* Dy3Y2Pd2Pb (I4cm): DFT-r2SCAN volumetric mass density 8.69 g cm⁻³, decomposition energy (negative if stable) 31 meV per atom, electronic DOS g(EF) 0.87 per eV per atom